According to r²SCAN, SrAg4As2 (R-3m) has an average volume per atom of 21 Å³/atom.